{"compound": "LaZr4SbN2", "space_group": "Cmcm", "method": "r2SCAN", "E_form [eV per atom]": -1.36}